Simulation summary

When a Zn atom (bonded to 4 O; 3.30 Å from the defect) at an O vacancy with one H 2.6 Å away (charge -1; as H on metal; the missing O was bonded to 1 Ga and 2 Zn; the metals nearest to the vacant site are Zn at 1.4 Å, Zn at 1.5 Å, Zn at 1.8 Å, Ga at 2.5 Å and Zn at 2.9 Å) in a-GaZnO (Ga:Zn = 1:5) is calculated with r²SCAN (remark: not checked against measurements; a learned potential made the glass; it may ionize in a larger cell; metals trap two of the electrons, and in HSE06 such forms are almost never as stable as charge +1; without the cell's charged background, about 0.2 eV higher per unit of positive charge; with the core hole its sign may differ), the initial-state Zn 1s binding energy relative to the average for zinc in the defect-free film is -0.01 eV and the Zn 1s binding energy shift in the initial-state approximation, relative to the same atom without the defect is 0.03 eV.